Computed values

compound, space group, system, theory, remark, result
gallium nitride (GaN), -, "strontium dopant on a gallium site (SrGa), charge 0, spin 1/2, about Cs symmetry, nucleus: Ga with 4 N at 1.94 to 2.00 Å, 4.94 Å from the atom with the most spin", HSE06, -, quadrupole coupling eQVzz/h of ⁶⁹Ga 10.1 MHz; field-gradient asymmetry η 0.20; net spin on the atom (in its Voronoi cell) 0.000 electrons
niobium arsenide (NbAs), I41md, "freestanding 1.13 nm thick membrane with (112) surface orientation, made, asymmetric slab of 10 atomic layers, ordered Cl adlayer of 3.2 atoms/nm² on the Nb-terminated top surface, T = 300 K, transport along [11-1]", PBEsol on rescaled r2SCAN geometries, not checked against measurements; functionals differ widely on its moments, ballistic conductance per width 3.13 G₀/nm; ballistic conductance per cross-sectional area 0.216 ×10¹⁵ S/m²; ratio to the bulk's ballistic conductance per area 6.63; ratio to the bulk's conductivity (at the same constant relaxation time) 3.67; share of the ballistic conductance in the majority spin channel 55 %; ratio to the clean film's ballistic conductance (along the same crystal direction) 1.11
"C adatom dangling bond above a second-layer C, backed by three Si, near the SiO2/4H-SiC interface on the polar faces", -, "0.5 Å into the amorphous SiO2 from interface 1, the Si face, (0001), of 4H-SiC against SiO2, total charge +1, reaction: among the atoms of C-H + H on an anion, a step that breaks C-H and C-H and forms C-C, Si-C and H-H", r2SCAN, one path at one site in one model; the same calculation in HSE06 missed its lab check, reaction energy (final less initial state) 2.01 eV
"adsorbed Ni monomer on compressively strained Ta(110) (1.5%, biaxial)", -, -, PBEsol, not checked against measurements, hopping diffusion barrier in the easiest direction 0.481 eV
the reaction (CH3)3CNH2* → CH3C(CH2)(CH3)NH2* + H* on Mo(110) precovered with 2.3 (Cp) per nm², -, 1.75 nm² cell, harmonic transition-state theory on RPBE//rev-vdW-DF2, "any barrier to entering the layer is left out; may be too fast, as any rise to the separated fragments isn't counted", "log10 of the reaction probability per collision from the gas (300 °C, if the layer doesn't block it) -17.1"
the reaction CHCC* → CH* + C2* on Si/Ti-terminated Ti5Si3(0001), -, -, harmonic transition-state theory on RPBE//rev-vdW-DF2, the program warned about an electronic state, log10 of the forward rate constant in s⁻¹ (200 °C) -2.2; log10 of the forward rate constant in s⁻¹ (300 °C) 0.5; log10 of the forward rate constant in s⁻¹ (400 °C) 2.4
HfZrO4, Pc, "Sc on Hf's site next to Y on Hf's site, polar orthorhombic phase, Hf and Zr in alternate (001) planes, charge -1, spin 1/2, about C1 symmetry, nucleus: O with 2 Zr at 2.05 to 2.17 Å and 1 Hf at 2.16 Å, 2.82 Å from the atom with the most spin", HSE06, this charge is never the stable one, net p spin on the atom (in its PAW sphere) 0.012 electrons
gaseous TiMe2, -, name: dimethyltitanium, G0W0@ωB97X-D3(BJ)//ωB97X-D3(BJ), not checked against measurements, "binding energy of occupied level 7 (counted from the highest, with levels of like energy grouped) 21.1 eV"
GaF3(01-12) with one added GaF3 unit, -, "reaction GaBr2* + F* + SiBr4(g) → GaBr3* + SiFBr3(g) at the added Ga atom (originally bonded to 6 F), 2.01 nm² cell", r2SCAN+rVV10, not checked against measurements; a state may be metastable, reaction energy of the ligand's uptake -0.70 eV
the reaction N2H4* → NH2NH* + H* on Ru(0001) precovered with 2.0 CH2CHCHCH2 per nm², -, 1.02 nm² cell, RPBE//rev-vdW-DF2, -, "activation barrier from the adsorbed reactant 0.81 eV; reverse activation barrier from the separately adsorbed products 1.42 eV; energy of the transition state less that on the clean surface, both relative to the gas 0.49 eV"
a-InGaZnO (In:Ga:Zn = 2:1:2), -, "O atom (bonded to 1 In, 1 Ga and 2 Zn; 3.07 Å from the defect) at interstitial H (charge -1; as a hydroxyl; nearest metals Zn at 2.5 Å, In at 2.7 Å, In at 2.8 Å, In at 3.0 Å and Zn at 3.1 Å)", LAK on r2SCAN geometries, "such values missed their lab check; a learned potential made the glass; metals trap two of the electrons, and in HSE06 such forms are almost never as stable as charge +1; includes a lasting rearrangement of the glass", quadrupole coupling C_Q of ¹⁷O 2.46 MHz
a-In-Ga-O (cation ratio In:Ga = 1:2), -, "O atom (bonded to 1 In and 2 Ga at 1.83 to 2.16 Å), defect-free, melt-quenched sample 7", r2SCAN with semicore states, such values missed their lab check; a learned potential made the glass, quadrupole coupling C_Q of ¹⁷O 4.18 MHz
zinc-blende InP, F-43m, "Ta on In's site, net spin 1 μB at charge +1 and 2 μB at charge 0", r2SCAN, "from an extrapolated curve; such barriers missed their lab check, and real ones can be far lower", classical capture barrier from the configuration-coordinate curves (hole capture at charge 0) 0.94 eV
gallium aluminum antimonide (GaAlSb2), P-4m2, "rhodium dopant on an aluminum site (RhAl), alloy with ordered site occupancies", r2SCAN+rVV10, this charge state isn't settled, "distance from the Rh atom to its nearest neighbour, Sb (charge 0) 2.54 Å; displacement of the Rh atom from the lattice site (charge 0) 0.24 Å; distance from the Rh atom to its nearest neighbour, Sb (charge -1) 2.53 Å; displacement of the Rh atom from the lattice site (charge -1) 0.16 Å; distance from the Rh atom to its nearest neighbour, Sb (charge -2) 2.54 Å; displacement of the Rh atom from the lattice site (charge -2) 0.15 Å"
low-density amorphous structure of InGaZnO4 at 5.24 grams per cubic centimetre, -, "In atom (bonded to 4 O; to 5 O without the defect; 2.10 Å from the defect) at an O vacancy with one H 2.3 Å away (charge +1; as H on metal; the missing O was bonded to 1 In, 1 Ga and 1 Zn; the metals nearest to the vacant site are In at 2.1 Å, Zn at 2.4 Å, Ga at 3.3 Å, In at 3.5 Å and Zn at 3.7 Å)", HSE06 on r2SCAN geometries, "such values missed their lab check, which had only other elements; a learned potential made the glass; includes a lasting rearrangement of the glass", quadrupole coupling C_Q of ¹¹⁵In -274 MHz
titanium aluminum nitride (TiAlN2), I41/amd, "bromine interstitial (Br_i), non-ground-state site, Br occupying an N site and displacing that N, CN 3 Al / 3 Ti / 11 N, host N off lattice sites, d = 0.10 Å to nearest ideal N site", RPBE on rescaled r2SCAN geometries, "not checked against measurements; the small cell strains the interstitial, raising its energy", "relative energy (above r2SCAN's most stable site, which has Br next to 3 Al and 3 Ti and 8 N, host N displaced off the lattice sites; without zero-point energy) 0.05 eV"
reaction Pt(MeCp)(CH3)3(g) → Pt(s) + 5 C(s) + 4 CH4(g), -, -, RPBE//rev-vdW-DF2, "this method missed its lab check, putting depositions too far uphill", electronic reaction energy -4.33 eV; reaction free energy with each gas at 1 bar (200 °C) -6.00 eV; reaction free energy with each gas at 1 bar (300 °C) -6.31 eV; reaction free energy with each gas at 1 bar (400 °C) -6.61 eV
clean W(110), -, "reaction NMe2* → NMe* + CH3* (ligand's decomposition on a metal; following HNMe2 → NMe2* + H), surface supercell of 1.13 nm²", r2SCAN+rVV10, -, zero-point correction to the activation barrier -0.12 eV; zero-point correction to the reaction energy -0.11 eV
CuAu-ordered GaAlAs2, -, "nickel dopant on a gallium site (NiGa), alloy with ordered site occupancies", r2SCAN with HSE06 band edges, this method missed its lab check on levels, zero phonon line (electron capture at charge 0) 1.18 eV; relaxation energy (electron capture at charge 0) 0.17 eV; mean phonon energy (electron capture at charge 0) 28 meV; lower bound on the Huang Rhys factor (electron capture at charge 0) 5.9; classical barrier to nonradiative capture (electron capture at charge 0) 1.55 eV; emission width at 300 K (electron capture at charge 0) 0.23 eV
TS1 of aqueous Ga-P oxidation by H2O2 in the GaP cluster model Ga(OH)2(H2O)-PH2, -, "6 further explicit waters, etchant at 1 mol/L, multistep oxidation; at this point: Ga-O forms", B3LYP-D4/C-PCM, -, Ga-P distance (bond to the leaving group) 2.327 Å; magnitude of the imaginary frequency 73 cm-1; Ga-O distance (forming bond) 2.658 Å; angle between the forming bond and the bond to the leaving group 79 degrees
cubic diamond (C), -, "beryllium–oxygen complex (BeC–OC), charge +1, spin 1/2, about Cs symmetry, nucleus: O with 3 C at 1.59 to 1.61 Å and 1 Be at 1.64 Å, part of the defect, 2.73 Å from the atom with the most spin", PBEsol on HSE06 geometries, -, isotropic ¹⁷O hyperfine coupling a 2.92 MHz; axial ¹⁷O hyperfine coupling b (A∥ = a + 2b) -1.26 MHz; quadrupole coupling eQVzz/h of ¹⁷O 8.00 MHz; net spin on the atom (in its Voronoi cell) 0.007 electrons
Si, -, "zinc–nickel complex (Zn_Si–Ni_i), charge -1, spin 1/2, about Cs symmetry, nucleus: Si with 1 Ni at 2.30 Å and 4 Si at 2.35 to 2.45 Å, 2.3 Å from the atom with the most spin", HSE06, -, net spin on the atom (in its Voronoi cell) 0.060 electrons; net s spin on the atom (in its PAW sphere) 0.002 electrons; net p spin on the atom (in its PAW sphere) 0.028 electrons; net d spin on the atom (in its PAW sphere) -0.002 electrons
magnesium oxide (MgO), -, "boron dopant on an oxygen site (BO), charge state 0, 3 unpaired spins, defect concentration 1e20 cm⁻³", PBEsol (partly with r2SCAN force constants) + T-matrix and Boltzmann transport, the same calculation in r2SCAN missed its lab check; leaves out scattering by the defect's spin or reorientation, reduction of the lattice thermal conductivity at 300 K 15 %; added thermal resistivity at 300 K 3.4 m K/kW
a-InGaZnO (In:Ga:Zn = 2:3:1), -, "O atom (bonded to 1 In and 2 Ga; 2.60 Å from the defect) at an O vacancy (charge +2; the missing O was bonded to 3 In and 1 Ga; nearest metals In at 2.4 Å, In at 2.4 Å, In at 2.5 Å, Ga at 2.6 Å and Ga at 2.6 Å)", r2SCAN, such values missed their lab check; a learned potential made the glass; includes a lasting rearrangement of the glass, quadrupole coupling C_Q of ¹⁷O 5.60 MHz; field-gradient asymmetry η 0.17